First-principles data

crystal & system & theory & remark & result \\
\hline
clean α-Al$_{2}$O$_{3}$(0001) surface & C atom (bonded to N and 3 C) of intact adsorbed Ta(NtBu)(NEt2)3, coverage 0.73 per nm² & r2SCAN ΔSCF on r2SCAN+rVV10 geometries & not checked against measurements; partly dissociated, with a bond stretched by over 18% & core-level C 1s binding-energy shift (relative to C bonded to N and 3 C in gaseous Ta(NtBu)(NEt2)3) 0.68 eV; initial-state part of the C 1s shift (relative to C bonded to N and 3 C in gaseous Ta(NtBu)(NEt2)3) 1.45 eV; final-state (screening) part of the C 1s shift (relative to C bonded to N and 3 C in gaseous Ta(NtBu)(NEt2)3) -0.77 eV \\
In$_{2}$O$_{3}$(111) (bixbyite, clean surface) & C atom (bonded to O and 2 C, and to O of the surface) of intact adsorbed hexafluoroacetylacetone (enol), coverage 0.56 per nm² & PBEsol ΔSCF on r2SCAN+rVV10 geometries & not checked against measurements & core-level C 1s binding-energy shift (relative to C bonded to O and 2 C in gaseous Hhfac, 1.23, 1.43 and 1.54 Å from its heavy neighbours) -0.86 eV \\
OH-terminated anatase TiO$_{2}$(001) (4.7 terminal OH nm⁻²) & C atom (in C9H21O3Ti; bonded to H, O and 2 C; one of 3 alike) of the adsorbed product of the step O-H* + Ti(OiPr)4 → O-Ti(OiPr)3* + iPrOH, coverage 0.78 per nm² & r2SCAN ΔSCF on r2SCAN+rVV10 geometries & not checked against measurements; the real surface's full reconstruction is left out; the product may have lower forms & core-level C 1s binding-energy shift (relative to C bonded to H, O and 2 C in gaseous Ti(OiPr)4) -0.44 eV; initial-state part of the C 1s shift (relative to C bonded to H, O and 2 C in gaseous Ti(OiPr)4) 0.58 eV \\
pristine RuAl (110) facet & C atom (bonded to H, 2 C and Mg; one of 2 alike) of intact adsorbed MgCp2, coverage 1.00 per nm² & r2SCAN ΔSCF on r2SCAN+rVV10 geometries & not checked against measurements; partly dissociated, with a bond stretched by over 18%; at best metastable, as a reacted form is lower & core-level C 1s binding-energy shift (relative to C bonded to H, 2 C and Mg in gaseous MgCp2, after adding the adsorbate-free surface's work function) -1.07 eV; initial-state part of the C 1s shift (relative to C bonded to H, 2 C and Mg in gaseous MgCp2, after adding the adsorbate-free surface's work function) 1.23 eV; final-state (screening) part of the C 1s shift (relative to C bonded to H, 2 C and Mg in gaseous MgCp2, after adding the adsorbate-free surface's work function) -2.30 eV \\